Calculated properties

At the r2SCAN level, Ca3La3(BO3)5 (P63mc) shows a bulk modulus B0 of 121 GPa.